Calculated properties

AuInNi2Sb [P3m1, #156] | r2SCAN meta-GGA | average DOS within approximately ±0.4 eV of the Fermi level 0.419 states/eV per atom
Ba2Ag4Sn3Bi [P-4m2] | HSE06 hybrid DFT | average DOS within approximately ±0.4 eV of the Fermi level 0.403 states/eV per atom
Al3Nb12Sn [Pmmm, #47], neutral Nb_Al (site 2 of 2), 32-atom cell | GGA-PBEsol | average DOS within approximately ±0.4 eV of the Fermi level 1.050 states/eV per atom
VPd3 [Pm-3m], Y substituting for V, 1 in 8 | r2SCAN meta-GGA | average DOS within approximately ±0.4 eV of the Fermi level 0.800 states/eV per atom | spin polarization near the Fermi level 54.84 % | net spin magnetization integrated over the cell 10.54 μB | largest atomic spin magnetic moment 1.812 μB
Cu2FePd4Pt2 [Imm2, #44] | GGA-PBEsol | average DOS within approximately ±0.4 eV of the Fermi level 0.780 states/eV per atom | spin polarization near the Fermi level -18.62 % | largest atomic spin magnetic moment 3.167 μB | enthalpy of mixing ΔH_mix from the I4/mmm end members FePt4Pd4 and FeCu4Pd4 -21.76 meV/atom
Ba3In2Pd7 [C2/m, #12], Pb_In, 1 in 6 | r2SCAN meta-GGA | average DOS within approximately ±0.4 eV of the Fermi level 0.407 states/eV per atom
CN7Zr8 [P4/mmm, #123] | BEEF-vdW | average DOS within approximately ±0.4 eV of the Fermi level 0.311 states/eV per atom
MoO6Rh2 [P42/mnm, #136] | HSEsol | average DOS within approximately ±0.4 eV of the Fermi level 0.054 states/eV per atom